Calculated properties

crystal, space group, system, method, remark, result
alpha-cristobalite SiO2 (101) surface carrying 4.9 × 10¹⁴ single silanols/cm², -, "band of the O-C stretch of CH3 bonded to O (mixed with the Hf-O stretch of O bonded to C and Hf; the highest in wavenumber of 3 such; one mode per cell) at the reacting site after the step O-H* + Hf(OMe)4 → O-Hf(OMe)3* + MeOH, cell area 1.6 nm²", rev-vdW-DF2, not checked against measurements; the product may have lower forms, "infrared intensity I_⊥ (per cell, field perpendicular to the surface plane) 160 km/mol"
orthorhombic Pca2_1 HfO2 with Gd and Ti on 12.5% and 6.25% of the cation sites and compensating V_O on 3.12% of the O sites, -, "zero stress, one Hf26Gd4Ti2O62 special quasirandom structure (SQS)", LDA, the polar phase is strongly distorted, "ε_r^S (static, mean) 23.4; long-axis (a) static dielectric constant, strain-clamped 20.2; ε_22(0), electronic plus ionic, at fixed strain 24.7; ε_33^S (static, polar axis c) 25.4"
4H-SiC (000-1) surface with the remaining sites H-covered, -, "reaction C2H4(g) → C2H4* (addition to dangling bonds; one C atom bonds to each site) at two neighbouring top atoms (bare C and bare C), 0.98 nm² surface cell", HSE06-D3(BJ)//r2SCAN+rVV10, r2SCAN+rVV10 missed its lab check on barriers; a spin crossing wasn't calculated; its electronic state is in doubt, energy of the transition state above the separated reactants -0.26 eV; reverse reaction barrier 3.64 eV
monoclinic ZrO2, P21/c, "Nb on Zr's site next to Si on Zr's site, charge -1, C1 symmetry", HSE06 at r2SCAN's lattice, -, average distance between the defect Si atom and 4 neighboring O atoms 1.668 angstrom
Si2N2O glass, -, "reaction Si-N + HF → Si-F + H-N of one molecule with one Si-N bond, one representative 1.75 Å bond, attacked Si coordinated by 1 O and 3 N, leaving N by 3 Si at 87° and 134° to that bond", r2SCAN+rVV10, a learned potential made the glass; other bonds change too; the highest of 3 saddles, ΔE_ZPE at the TS (vs. free gas + empty glass) -0.01 eV
"TiN(111), with a full layer of O in the places of the next N, after adsorbing 12.9 Cl per nm²", -, "reaction HCl(g) → Cl(surface) + 1/2 H2(g), 0.93 nm² surface cell", rev-vdW-DF2//r2SCAN+rVV10, "not checked against measurements; a rebuilt layer, which a real surface needn't reach", ΔE_r averaged over coverage from 0 to this value -0.31 eV
gaseous RhCp(NH3), -, name: ammine(cyclopentadienyl)rhodium, binary-encounter-Bethe (BEB) theory on Hartree-Fock orbitals with an ωB97M-V threshold, not checked against measurements; Hartree-Fock's electronic state may differ from DFT's, total ionization cross section at an incident electron energy of 50 eV 20.5 Å²; total ionization cross section at an incident electron energy of 70 eV 21.4 Å²; total ionization cross section at an incident electron energy of 100 eV 20.8 Å²; total ionization cross section at an incident electron energy of 200 eV 16.6 Å²; total ionization cross section at an incident electron energy of 500 eV 9.81 Å²; total ionization cross section at an incident electron energy of 1000 eV 5.97 Å²
ZrN, Fm-3m, "free-standing 1.83 nm thick (100) film, 8 atomic layers, 300 K, current along [001]", RPBE on rescaled r2SCAN geometries, not checked against measurements, ballistic conductance per unit width for a Fermi level shift of -0.2 eV 21.3 G₀/nm; ballistic conductance per unit width for a Fermi level shift of -0.1 eV 21.6 G₀/nm; ballistic conductance per unit width for a Fermi level shift of +0.1 eV 22.4 G₀/nm; ballistic conductance per unit width for a Fermi level shift of +0.2 eV 23.4 G₀/nm
"Ru/o-Hf0.5Zr0.5O2/Ru stack in short circuit ((111)-oriented Pca2_1 film, (0001)-oriented metal)", -, "6 cation planes thick, ordered alloy, hcp Ru strained to fit the film, abrupt single-domain model, polarization counted from cubic fluorite, with Ta in place of all the outermost cations and 1/2 O added for each outermost cation at its top interface", r2SCAN+rVV10, "not checked against measurements; such voltages were far off in lab checks, mostly with the wrong sign", "top-minus-bottom electron barrier asymmetry at D = 0, expressed as a voltage -0.59 V"
OH-terminated amorphous Al2O3 (7.2 OH nm⁻²), -, "reaction O-H* + SiMe2(tBu)(NMe2) → O-SiMe2(tBu)* + HNMe2 (SiMe2(tBu)(NMe2) = (tert-butyl)(dimethylamino)dimethylsilane), surface cell area 1.11 nm², p = 10 Pa", transition-state theory on HSE06-D3(BJ)//r2SCAN+rVV10, r2SCAN+rVV10 missed its lab check on sticking probabilities; one patch of a glass that a learned potential made; the saddle may be that of another motion; the slab has a lower form, "Arrhenius activation energy at 250 °C, relative to the adsorbed state 1.40 eV; log10 of the forward rate constant from the adsorbed state (s⁻¹) at 250 °C -2.5; log k_b (base 10, backward reaction, s⁻¹) at 250 °C -6.7; base-10 logarithm of the reactive sticking coefficient, 250 °C -11.3"
the reaction Ru(CO)5(g) + 6 AlH3(N(CH3)3)(g) → RuAl6(s) + 6 N(CH3)3(g) + 5 CO(g) + 9 H2(g), -, -, optB88-vdW//rev-vdW-DF2, "this method missed its lab check, putting depositions too far uphill", E_elec(products) − E_elec(reactants) 2.34 eV; Gibbs free energy of reaction at 200 °C and 1 bar partial pressure of each gas -5.98 eV; Gibbs free energy of reaction at 300 °C and 1 bar partial pressure of each gas -7.58 eV; Gibbs free energy of reaction at 400 °C and 1 bar partial pressure of each gas -9.18 eV
Ca-Ta co-doped wurtzite AlN with 16.7% Ca and 8.33% Ta on the cation sites, -, "zero stress, one Al36Ca8Ta4N48 special quasirandom structure (SQS)", r2SCAN+rVV10, this method missed its lab check, squared thickness-mode coupling factor k_t² 10.0 %
V_Si near the interface of SiO2 on the polar faces of 4H-SiC, -, "C-coordinated site (CN = 4) in 4H-SiC, d = 6.4 Å from interface 2, (000-1) C face in contact with SiO2", HSE06, one site in one model; this method missed its lab check, "spacing of the (q/q−1) and (q+1/q) charge transition levels, U_eff = ε(q/q−1) − ε(q+1/q), at q = -2 0.30 eV; spacing of the (q/q−1) and (q+1/q) charge transition levels, U_eff = ε(q/q−1) − ε(q+1/q), at q = -3 0.47 eV"
"fluorine incorporated in place of oxygen in an amorphous oxide of In, Ga and Zn in the atomic ratio 2:3:1", -, "on a threefold-coordinated O site with Ga (1.84, 1.87 Å) and In (2.07 Å) neighbors in the pristine host", HISS, a learned potential made the glass; not checked against measurements; one site in one model; includes a lasting rearrangement of the glass, E_c − ε(−/+) -0.40 eV
the reaction MoI4* + H* → MoI3* + HI* on Si-terminated tetragonal MoSi2(112), -, -, r2SCAN+rVV10//rev-vdW-DF2, "the same calculation in rev-vdW-DF2 missed its lab check; close to its periodic image, so may depend on the cell's size; further bonds break past the saddle", activation energy relative to the separately adsorbed reactants 2.18 eV
single Pt atom on free-standing monolayer 1H-MoS2 with a V_MoS6 vacancy complex (one Mo and its six S neighbours missing), -, "adsorption site, 74-atom periodic sheet", HSE06+rVV10 on r2SCAN+rVV10 geometries, -, highest occupied eigenvalue aligned to the electrostatic vacuum potential on the atom's side -6.13 eV; E_LUMO vs. vacuum level on the side with the atom -5.49 eV
GaN, P63mc, "wurtzite structure, in hydrostatic tension", r2SCAN, -, strain energy at 12% mean linear strain 612.4 meV per atom; strain energy at 12.5% mean linear strain 653.6 meV per atom
"CoCp(CO)2 adsorbed on Si(100)-(2×1), with one H on each dimer atom", -, "adsorbed without dissociation, 0.85/nm²", RPBE-D3//r2SCAN+rVV10, not checked against measurements, adsorption energy E_ads (negative = exothermic) -0.38 eV
N2 adsorbed on Ru(0001) with a precoverage of 5.9 NH nm⁻², -, surface cell area 1.02 nm², rev-vdW-DF2, -, nearest surface Ru distance from adsorbate N 1.95 angstrom; N–N bond length in the adsorbate 1.13 angstrom
SnMe4 adsorbed on bare Cu(111), -, "coverage 1.14 per nm², intact", r2SCAN+rVV10, -, nearest nonbonded approach of adsorbate H to surface Cu 2.62 angstrom
Hf0.5Zr0.5O2 in the polar orthorhombic Pca2_1 phase, -, "(001)-oriented film, ε = +2% (biaxial), one Hf16Zr16O64 special quasirandom structure, monodomain, x1 along the long cell axis, x3 along P referenced to fluorite", PBEsol, not checked against measurements, "effective d33 of a film clamped by its substrate, along the film normal -6.06 pm/V"
the reaction AlH3Br* → AlH3* + Br* on Al-terminated Al3Ta(110), -, -, optB88-vdW//rev-vdW-DF2, this method puts whole depositions too far uphill, "reaction energy relative to isolated adsorbed species, without coadsorbate interactions -0.11 eV"
O out-diffusion at the Al/Sc-terminated Al3Sc(111) surface, -, "1.1 O/nm², subsurface (≤ 2.15 Å deep) → surface, most stable site of each", RPBE on rescaled rev-vdW-DF2 geometries, not checked against measurements, ZPE-uncorrected overall barrier 0.37 eV
atomic Cl adsorbed on Ir(111) precovered with 16.5 Si per nm², -, 1.03 nm² cell, rev-vdW-DF2, the layer has a lower arrangement that the search missed; the layer is metastable, nearest surface Si distance from adsorbate Cl 2.07 angstrom